First-principles data

alpha-beryllium oxide, B_Be center, M_tot = 1 μ_B at q = -2, M_tot = 0 μ_B at q = -3, metastable state at q = -3 by HISS (remark: it has rearranged away from the named sites; one charge is never the lowest (negative U); this method missed its lab check) => E(-2/-3) - E_VBM 9.08 eV, E_CBM - E(-2/-3) 1.76 eV